First-principles data

Q: What does r²SCAN give for Mn substituting for Fe in ScCoFeSi2 in I-4m2 (1 in 5)?
A: The density of states N(E) averaged over approximately E$_F$ ± 0.4 eV is 0.502 states/eV per atom, the spin polarisation in the vicinity of the Fermi level is -8.69 %, the net magnetic moment of the simulation cell (spin only) is 2.915 μB and the largest local magnetic moment (spin contribution) is 2.902 μB.

Task: estimate the HISS result for HfZr$_2$B$_6$ in P$\bar{3}$1m.
Answer: density of states N(E) averaged over approximately E$_F$ ± 0.4 eV 0.081 states/eV per atom

Task: estimate the r2SCAN+rVV10 result for a substitutional Re impurity at the Si site in 1T-silicon ditelluride (11.1% Re-doped).
Answer: density of states N(E) averaged over approximately E$_F$ ± 0.4 eV 0.496 states/eV per atom

Q: What does r2SCAN+rVV10 give for a substitutional Pd impurity at the Co site (site 2 of 2) in Ru$_3$Co$_2$NiCu$_2$ in C222 (1 in every 8 substituted)?
A: The density of states N(E) averaged over approximately E$_F$ ± 0.4 eV is 1.014 states/eV per atom, the spin polarisation in the vicinity of the Fermi level is -17.15 %, the net magnetic moment of the simulation cell (spin only) is 23.18 μB and the largest local magnetic moment (spin contribution) is 1.954 μB.

Q: What does vdW-DF-C09 give for neutral Pd on the Pt site in La$_4$PtPd$_3$ in Pmm2 (32-atom host supercell)?
A: The density of states N(E) averaged over approximately E$_F$ ± 0.4 eV is 0.781 states/eV per atom.

Task: estimate the PBEsol result for Hf substituting for V in V2NbMoS8 in Imm2 (1 in 4).
Answer: density of states N(E) averaged over approximately E$_F$ ± 0.4 eV 0.635 states/eV per atom, net magnetic moment of the simulation cell (spin only) 0.000 μB and largest local magnetic moment (spin contribution) 0.000 μB

Task: estimate the vdW-DF3-opt2 result for a substitutional Sn impurity at the In site in BaIn$_2$Sb in P4mm (1 in every 16 substituted).
Answer: density of states N(E) averaged over approximately E$_F$ ± 0.4 eV 0.346 states/eV per atom

Task: estimate the PBEsol result for Hf substituting for Sr in SrRuRhP2 in I-4m2 (1 in 5).
Answer: density of states N(E) averaged over approximately E$_F$ ± 0.4 eV 0.447 states/eV per atom

Q: What does LDA (VWN) give for P substituting for S (site 3 of 3) in TaW2S5Se in Cm (20% P)?
A: The density of states N(E) averaged over approximately E$_F$ ± 0.4 eV is 0.538 states/eV per atom.

Q: What does HSE06 give for SrInN in P4/nmm?
A: The density of states N(E) averaged over approximately E$_F$ ± 0.4 eV is 0.115 states/eV per atom.

Q: What does HISS give for the neutral Zn vacancy in Ti$_2$Rh$_9$Zn in P4/mmm (48-atom host supercell)?
A: The density of states N(E) averaged over approximately E$_F$ ± 0.4 eV is 0.553 states/eV per atom.

Task: estimate the N12 result for the neutral Au vacancy (site 2 of 3) in NiAu$_5$Cu$_6$ in Cmmm (36-atom host supercell).
Answer: density of states N(E) averaged over approximately E$_F$ ± 0.4 eV 0.351 states/eV per atom

Q: What does r²SCAN give for TiTaRu$_2$Al$_4$ in P4mm?
A: The density of states N(E) averaged over approximately E$_F$ ± 0.4 eV is 0.585 states/eV per atom.

Q: What does optPBE-vdW give for the neutral Ge vacancy (site 2 of 2) in Hf$_2$Ge in P$\bar{6}$2m (27-atom host supercell)?
A: The density of states N(E) averaged over approximately E$_F$ ± 0.4 eV is 0.656 states/eV per atom.

Q: What does r²SCAN give for a substitutional S impurity at the N site (site 4 of 4) in Zr$_8$N$_7$ in C2/m (1 in every 14 substituted)?
A: The density of states N(E) averaged over approximately E$_F$ ± 0.4 eV is 0.367 states/eV per atom.

Task: estimate the LDA (VWN) result for a substitutional Cd impurity at the Al site in Cr3Si-type triniobium aluminide (25% Cd-doped).
Answer: density of states N(E) averaged over approximately E$_F$ ± 0.4 eV 1.226 states/eV per atom

Q: What does r²SCAN give for a substitutional Ni impurity at the Rh site in NbRhAs$_2$ in Pnma (1 in every 8 substituted)?
A: The density of states N(E) averaged over approximately E$_F$ ± 0.4 eV is 0.431 states/eV per atom.

Task: estimate the PBEsol result for the neutral C vacancy in Si$_4$CGe$_3$ in P$\bar{4}$m2 (64-atom host supercell).
Answer: density of states N(E) averaged over approximately E$_F$ ± 0.4 eV 0.166 states/eV per atom

Task: estimate the LDA result for NiInSn in F$\bar{4}$3m.
Answer: density of states N(E) averaged over approximately E$_F$ ± 0.4 eV 0.397 states/eV per atom

Task: estimate the PBEsol result for SbVO$_4$ in P2$_1$/c (remark: not the ground state).
Answer: density of states N(E) averaged over approximately E$_F$ ± 0.4 eV 0.351 states/eV per atom, spin polarisation in the vicinity of the Fermi level 64.97 %, modulus of rigidity (Hill average) 101.2 GPa, VRH-averaged elastic modulus E 260.2 GPa, largest local magnetic moment (spin contribution) 1.495 μB and Poisson's ratio (Voigt–Reuss–Hill average) 0.286

Q: What does PBEsol give for Cu$_2$Cr$_3$SbSe$_8$ in R$\bar{3}$m?
A: The density of states N(E) averaged over approximately E$_F$ ± 0.4 eV is 0.385 states/eV per atom, the spin polarisation in the vicinity of the Fermi level is 39.06 % and the largest local magnetic moment (spin contribution) is 2.717 μB.

Q: What does HSE06 give for a substitutional W impurity at the Cu site in TiCu$_2$Al in Fm$\bar{3}$m (1 in every 16 substituted)?
A: The density of states N(E) averaged over approximately E$_F$ ± 0.4 eV is 0.310 states/eV per atom.

Task: estimate the PBEsol result for SrMg$_2$In$_9$ in P4/mmm (remark: doubtful).
Answer: density of states N(E) averaged over approximately E$_F$ ± 0.4 eV 0.417 states/eV per atom

Task: estimate the MS-B86bl result for a substitutional Zr impurity at the Nb site in a sheet of NbTe$_3$ (1 in every 8 substituted).
Answer: density of states N(E) averaged over approximately E$_F$ ± 0.4 eV 0.435 states/eV per atom

Task: estimate the PBEsol result for a substitutional Ru impurity at the Rh site in Hf$_2$Ti$_3$Rh in R$\bar{3}$m (1 in every 4 substituted).
Answer: density of states N(E) averaged over approximately E$_F$ ± 0.4 eV 1.224 states/eV per atom

Q: What does HSE06 give for a substitutional Ni impurity at the Co site (8-fold site) in Fe$_2$Co$_3$ in I4/mmm (1 in every 15 substituted)?
A: The density of states N(E) averaged over approximately E$_F$ ± 0.4 eV is 0.227 states/eV per atom, the spin polarisation in the vicinity of the Fermi level is -14.91 %, the net magnetic moment of the simulation cell (spin only) is 58.14 μB and the largest local magnetic moment (spin contribution) is 3.257 μB.

Q: What does optB88-vdW give for Sc$_3$NiZn$_2$ in C2/m?
A: The density of states N(E) averaged over approximately E$_F$ ± 0.4 eV is 0.764 states/eV per atom.

Task: estimate the WC result for the neutral Mo vacancy (next to 6 Se) in a sheet of NbMo$_2$Se$_4$Te$_2$ (27-atom host supercell).
Answer: density of states N(E) averaged over approximately E$_F$ ± 0.4 eV 0.501 states/eV per atom

Task: estimate the PBEsol result for a neutral Ni vacancy in Ti2NiAl in P4/mmm (32-atom cell).
Answer: density of states N(E) averaged over approximately E$_F$ ± 0.4 eV 1.083 states/eV per atom

Q: What does HSE06 give for a substitutional Ga impurity at the Sn site in Pd$_6$SnBi$_2$ in Cm (1 in every 4 substituted)?
A: The density of states N(E) averaged over approximately E$_F$ ± 0.4 eV is 0.275 states/eV per atom.

Task: estimate the optPBE-vdW result for Ca2NbNi3As4 in P-4m2.
Answer: density of states N(E) averaged over approximately E$_F$ ± 0.4 eV 0.499 states/eV per atom

Q: What does r²SCAN give for a substitutional Fe impurity at the Al site in Ca$_2$LaAlN in P2/m (1 in every 6 substituted)?
A: The density of states N(E) averaged over approximately E$_F$ ± 0.4 eV is 0.644 states/eV per atom, the spin polarisation in the vicinity of the Fermi level is -5.87 % and the largest local magnetic moment (spin contribution) is 2.834 μB.